{"formula": "inverse Heusler Fe2RuGe", "xc": "DFT (r2SCAN)", "average QTAIM charge of Fe [e]": 0.32, "average QTAIM charge of Ru [e]": -0.64, "average QTAIM charge of Ge [e]": 0.00}
{"formula": "K4Co(PO4)2", "sg": "C2/m", "xc": "r2SCAN+U", "average QTAIM charge of K [e]": 0.86, "average QTAIM charge of Co [e]": 1.42, "average QTAIM charge of P [e]": 3.84, "average QTAIM charge of O [e]": -1.57}
{"formula": "YRuZn", "sg": "Pnma", "xc": "DFT (r2SCAN)", "average QTAIM charge of Y [e]": 1.59, "average QTAIM charge of Ru [e]": -1.41, "average QTAIM charge of Zn [e]": -0.19}
{"formula": "NiRu3Sb12", "sg": "R-3", "xc": "r2SCAN+rVV10", "average QTAIM charge of Ni [e]": -0.27, "average QTAIM charge of Ru [e]": -0.52, "average QTAIM charge of Sb [e]": 0.15}
{"formula": "Nb2NiS4", "sg": "C2/m", "xc": "DFT (r2SCAN)", "average QTAIM charge of Ni [e]": 0.75, "average QTAIM charge of Nb [e]": 1.57, "average QTAIM charge of S [e]": -0.97}
{"formula": "CsBF4", "sg": "Pnma", "xc": "DFT (r2SCAN)", "average QTAIM charge of Cs [e]": 0.96, "average QTAIM charge of B [e]": 2.52, "average QTAIM charge of F [e]": -0.87}
{"formula": "SrCa3Pb2", "sg": "Pmc21", "xc": "DFT (r2SCAN)", "average QTAIM charge of Sr [e]": 1.31, "average QTAIM charge of Ca [e]": 1.31, "average QTAIM charge of Pb [e]": -2.62}
{"formula": "C10H13BiI2O2", "sg": "C2/c", "xc": "r2SCAN+rVV10", "average QTAIM charge of H [e]": 0.06, "average QTAIM charge of C [e]": 0.12, "average QTAIM charge of Bi [e]": 1.43, "average QTAIM charge of O [e]": -1.13, "average QTAIM charge of I [e]": -0.55}
{"formula": "La2MgPt4Sb3", "sg": "P-4m2", "xc": "DFT (r2SCAN)", "average QTAIM charge of La [e]": 1.63, "average QTAIM charge of Mg [e]": 1.56, "average QTAIM charge of Pt [e]": -1.36, "average QTAIM charge of Sb [e]": 0.21}
{"formula": "Ti5NbIn6", "sg": "Immm", "xc": "DFT (r2SCAN)", "average QTAIM charge of Ti [e]": 0.89, "average QTAIM charge of Nb [e]": 0.19, "average QTAIM charge of In [e]": -0.77}
{"formula": "Ca3CeTh2P6", "sg": "C2/m", "xc": "r2SCAN+rVV10", "average QTAIM charge of Ca [e]": 1.46, "average QTAIM charge of Ce [e]": 1.73, "average QTAIM charge of Th [e]": 2.08, "average QTAIM charge of P [e]": -1.71}
{"formula": "Co3(BO3)2", "sg": "P21212", "xc": "r2SCAN+U", "average QTAIM charge of Co [e]": 1.43, "average QTAIM charge of B [e]": 2.41, "average QTAIM charge of O [e]": -1.52}
{"formula": "Mn2As (dimanganese arsenide)", "sg": "Pnma", "xc": "DFT (r2SCAN)", "average QTAIM charge of Mn [e]": 0.65, "average QTAIM charge of As [e]": -1.29}
{"formula": "YPdAl6", "sg": "P4/mmm", "xc": "DFT (r2SCAN)", "average QTAIM charge of Y [e]": 1.59, "average QTAIM charge of Pd [e]": -3.57}
{"formula": "Tl2CuHgCl5", "sg": "Cmc2_1", "xc": "r2SCAN+rVV10", "average QTAIM charge of Tl [e]": 0.75, "average QTAIM charge of Cu [e]": 0.65, "average QTAIM charge of Hg [e]": 0.93, "average QTAIM charge of Cl [e]": -0.61}
{"formula": "Zn2Ga6Sn", "sg": "P4/mmm", "xc": "DFT (r2SCAN)", "average QTAIM charge of Zn [e]": -0.05, "average QTAIM charge of Ga [e]": -0.01, "average QTAIM charge of Sn [e]": 0.17}
{"formula": "LaMgAu2Zn", "sg": "I-4m2", "xc": "DFT (r2SCAN)", "average QTAIM charge of La [e]": 1.65, "average QTAIM charge of Mg [e]": 1.54, "average QTAIM charge of Au [e]": -1.60, "average QTAIM charge of Zn [e]": 0.00}
{"formula": "ErCo(CN)6", "sg": "P6_3/mmc", "xc": "DFT (r2SCAN)", "average QTAIM charge of Er [e]": 2.31, "average QTAIM charge of Co [e]": 1.02, "average QTAIM charge of C [e]": 0.95, "average QTAIM charge of N [e]": -1.50}
{"formula": "Pt5RhSe12", "sg": "C2/m", "xc": "r2SCAN+rVV10", "average QTAIM charge of Pt [e]": 0.15, "average QTAIM charge of Rh [e]": 0.33, "average QTAIM charge of Se [e]": -0.09}
{"formula": "Co4GaS8", "sg": "F-43m", "xc": "DFT (r2SCAN)", "average QTAIM charge of Co [e]": 0.80, "average QTAIM charge of Ga [e]": 1.27, "average QTAIM charge of S [e]": -0.56}
{"formula": "Y6CoBi2", "sg": "P-62m", "xc": "r2SCAN+rVV10", "average QTAIM charge of Y [e]": 1.21, "average QTAIM charge of Co [e]": -3.07, "average QTAIM charge of Bi [e]": -2.09}
{"formula": "ZrIr", "sg": "Cmcm", "xc": "DFT (r2SCAN)", "average QTAIM charge of Zr [e]": 1.70, "average QTAIM charge of Ir [e]": -1.70}
{"formula": "Nb6VCu", "sg": "I4/mmm", "xc": "DFT (r2SCAN)", "average QTAIM charge of Nb [e]": 0.12, "average QTAIM charge of V [e]": 0.17, "average QTAIM charge of Cu [e]": -0.87}
{"formula": "Tl4SeClF", "sg": "P2_1/m", "xc": "r2SCAN+rVV10", "average QTAIM charge of Tl [e]": 0.62, "average QTAIM charge of Se [e]": -0.93, "average QTAIM charge of Cl [e]": -0.75, "average QTAIM charge of F [e]": -0.79}